First-principles data

| Crystal | Symmetry | Case | Theory | Remark | Result |
|---|---|---|---|---|---|
| clean (0001)-oriented α-Al2O3 surface | - | F atom (bonded to C, and to Al of the surface) of intact adsorbed CHF3, 0.73 nm⁻² coverage | r2SCAN+rVV10 | - | internuclear distance of the fluorine-carbon bond 1.46 Å; interatomic distance of the F-Al bond (adsorbate to substrate) 1.94 Å; perpendicular height above the outermost heavy atom of the adsorbate-free substrate 2.1 Å |
| wurtzite AlN:Sc with 25% cation substitution and Sc columns running along the c axis | - | no external stress, supercell composition Al36Sc12N48 | r2SCAN+rVV10 | - | volume per cation 22.44 Å³; c/a ratio 1.553; mean wurtzite u value 0.3909 |
| reaction Ti(N(CH3)2)2* → Ti(CH3NCH2)(N(CH3)2)* + H* on Si-terminated C49-TiSi2(021) (axes a < c < b) | - | - | optB88-vdW//rev-vdW-DF2 | this method puts whole depositions too far uphill | reaction energy with each species adsorbed separately 0.02 eV |
| gaseous BMe(OH) | - | name: hydroxo(methyl)boron | ωB97X-D3(BJ) | - | B-C internuclear distance 1.566 Å; B-O internuclear distance 1.348 Å; C–B–O angle 123 ° |
| AlN | - | H-H pair (H_i–H_i), charge -1, spin 1/2, about C3v symmetry, nucleus: N with 4 Al at 1.88 to 1.90 Å, 2.36 Å from the atom with the most spin, mean of 3 alike | PBEsol on HSE06 geometries | this charge is never the stable one | ¹⁴N isotropic hyperfine coupling constant 5.37 MHz; b(¹⁴N) in A∥ = a + 2b 2.41 MHz; ¹⁴N nuclear quadrupole coupling constant 0.10 MHz; Voronoi spin population of the atom 0.045 electrons |
| cubic Mo3Si | Pm-3n | Co substituting for Si | GGA-PBEsol | not checked against measurements; it's magnetic in only some functionals | ΔEf relative to the most stable Co site (Mo-rich limit set by E_f = 0 for a native defect) 0.00 eV; ΔEf relative to the most stable Co site (Si-rich limit set by E_f = 0 for a native defect) 1.67 eV; formation energy relative to the most stable Co site, at the midpoint of the chemical potential range 0.00 eV |
| InGaZnO4:Ta (R3m) at a doping concentration of 7.7×10²⁰ cm⁻³ (6.25% of In replaced) | - | Ga/Zn layer-ordered crystal, periodic neutral dopants, pristine r2SCAN cell, no SOC | TASK on r2SCAN geometries | not checked against measurements | VBM energy of the doped crystal relative to the pristine VBM, after alignment at the host cores 0.010 eV; valence-band-edge spectral weight after doping 99 %; Ta character at the top of the valence band 0.0 %; shift of the conduction band minimum on doping, referenced to the host atomic cores -0.056 eV; conduction-band-edge spectral weight after doping 99 %; CBM weight on Ta 1.3 % |
| dimerized Si(100)-(2×1) surface saturated with one H atom per dimer atom | - | reaction Si-H* + HfCp2Me2 → Si-Hf(C5H5)2Me* + CH4 (HfCp2Me2 = bis(cyclopentadienyl)dimethylhafnium), 1.18 nm² supercell | optB88-vdW//r2SCAN+rVV10 | r2SCAN+rVV10 missed its lab check on barriers | ETS − EIS, with the adsorbed state as initial state (IS) 0.95 eV; energy of the transition state with respect to the separated reactants 0.24 eV |
| monoclinic InGaZnO4 | P2/m | H-vacancy pair (H_i–V_In), Ga and Zn ordered in rows, charge -2, Cs symmetry, atom: the defect's H, with 1 O as neighbours | r²SCAN | - | on-site IFC along the stiffest principal axis (rest of the lattice fixed) 45.0 eV/Å²; intermediate principal value of the onsite force-constant tensor Φii (all other atoms clamped) 2.40 eV/Å²; on-site force constant along the softest direction (all other atoms fixed) 2.34 eV/Å²; ΔZPE (H − D, harmonic approximation) 90 meV |
| gas-phase reaction Cu(nacnac)(vtms) → Cu(nacnac) + SiMe3(vinyl) | - | nacnac: N,N'-dimethyl-2,4-pentanediiminato, vtms: vinyltrimethylsilane | a collision-limit estimate on ωB97M-V//PBE0-D3(BJ) | not checked against measurements | upper limit of log10 k∞ (k∞ in s⁻¹) at 200 °C 5.1; upper limit of log10 k∞ (k∞ in s⁻¹) at 300 °C 7.7; upper limit of log10 k∞ (k∞ in s⁻¹) at 400 °C 9.5 |
| perovskite SrTiO3/SrHfO3 (110) superlattice | - | 1 and 1 cation planes in turn, stress-free, space group P21, pseudocubic axes a ≤ b, single domain at 0 K and fixed strain | r2SCAN+rVV10 with PBEsol's Born charges and ε∞ | this method missed its lab check; the cell is polar, so this may be a frozen ferroelectric's response; omits the quantum motion that keeps real SrTiO3 non-polar | Tr(ε_static)/3 38.4; static k value (out of plane) 50.7; static dielectric constant along a 45.8; b-axis static dielectric constant 43.9; zero-frequency relative permittivity for E ∥ c 25.4 |
| 4H-SiC | - | As substituting for C, 4H, hexagonal carbon site, +1 charge state, electron-phonon scattering neglected, isotropic average | r2SCAN + T-matrix and Boltzmann transport | this method missed its lab check on dopants that give free carriers; the defect's scattering is probably a little low | lattice thermal conductivity κL (300 K, 1e17 defects/cm³) 427 W/m·K; phononic thermal conductivity at 300 K with 1 × 10¹⁸ defects per cubic centimeter 410 W/m·K; κL at 300 K with 1 × 10¹⁹ defects/cm³ 332 W/m·K; phononic thermal conductivity at 300 K with 1 × 10²⁰ defects per cubic centimeter 186 W/m·K |
| a vacancy of Hf in free-standing monolayer 1T-HfS2 | - | - | rev-vdW-DF2 | depends on the cell's size; not checked against measurements | neutral formation energy referenced to hcp Hf 7.17 eV; neutral defect formation energy (Hf-rich) 7.17 eV; neutral defect formation energy (S-rich) 2.45 eV |
| cubic LuAu2In | Fm-3m | at the r2SCAN equilibrium geometry | PBEsol + Boltzmann transport with a constant relaxation time | the same calculation in r2SCAN missed its lab check on Hall coefficients for a constant mean free path; the mean Hall coefficient's sign depends on the scattering that is assumed | initial slope dρ_H/dB of the ordinary Hall resistivity at 295 K (negative if electron-like) -0.082 ×10⁻¹⁰ m³/C |
| wurtzite AlN with Mg on 16.7% of the cation sites and Sn on 16.7% of the cation sites | - | stress-free, one quasi-random Al32Mg8Sn8N48 cell | r2SCAN+rVV10 | - | mean Z*⊥(N), perpendicular to c -2.54 e; average Born effective charge of N along the c axis -2.69 e |
| Cl-covered Ge(110) | - | reaction H(g) + Cl* → HCl(g) (abstraction by a radical) at a surface Ge atom, 1.36 nm² cell | HSE06-D3(BJ)//r2SCAN+rVV10 | r2SCAN+rVV10 missed its lab check on barriers; includes the strain of a crowded layer | surface reaction barrier from the adsorbed reactant, E_act 0.11 eV; ETS − E(separated reactants) 0.11 eV; reverse barrier from the adsorbed products 1.72 eV; overall barrier height, largest energy difference between any state and a later, higher one, counting desorption 0.32 eV |